Calculated properties

Q: What does r2SCAN give for YSc5WO12 [P1] (+2% biaxial strain in the (001) plane, other dimensions held) (remark: without LO-TO splitting)?
A: The highest phonon wavenumber at q = 0 (without LO–TO splitting) is 805 cm⁻¹.

Task: estimate the AM05 result for Cd1 Cu2 S4 Ti1 [I-42m].
Answer: calculated Eg^dir 0.902 eV

Q: What does GW (G₀W₀@PBE) give for NbRh3 [Pm-3m]?
A: The D(E) averaged from about 0.2 eV below to about 0.2 eV above EF is 0.476 states/eV per atom and the average Fermi velocity is 5.547 10⁵ m/s.

Q: What does PET-OMat-S (machine-learned potential) give for Al6 As1 N5 [P31m] (remark: without LO-TO splitting)?
A: The highest phonon wavenumber at q = 0 (without LO–TO splitting) is 694 cm⁻¹.

Task: estimate the PBEsol result for HgAlSI [P3m1] (remark: doubtful: it relaxed to a cell whose proportions differ from the given one's by over 8%).
Answer: lowest optical phonon frequency at Γ (imaginary shown as negative) 18.19 cm⁻¹, mean clamped-ion dielectric constant 6.051 and n_avg (long-wavelength limit, mean over directions) 2.460

Q: What does PBEsol give for Ga1 In1 Mg1 O4 [R3m] (-3% biaxial strain in the (0001) plane)?
A: The cell volume per atom is 11.3 Å^3/atom.

Task: estimate the HSE06 result for Al1 B4 Mg1 [P6/mmm] (remark: doubtful: it includes the strain energy of another functional's geometry).
Answer: enthalpy of formation -0.16 eV atom⁻¹

Q: What does r2SCAN-L give for In3As2Sb [P3m1]?
A: The calculated energy band gap is 0.00 eV.

Q: What does HSE06 give for Pt2ZnGa2 [P-3m1]?
A: The lowest optical phonon frequency at Γ (imaginary shown as negative) is 91.47 cm⁻¹.

Q: What does PET-MAD-S 1.6 (machine-learned potential) give for KLiCdTe2 [P3m1] (remark: without LO-TO splitting)?
A: The highest phonon wavenumber at q = 0 (without LO–TO splitting) is 280 cm⁻¹.

Q: What does GAM give for ordered CaMg2Te1.5S1.5 [C2/m]?
A: The enthalpy of formation is -0.82 eV atom⁻¹.

Task: estimate the r2SCAN+SOC result for ordered Mo0.5W1.5Ta [P2/m].
Answer: enthalpy of formation -0.08 eV atom⁻¹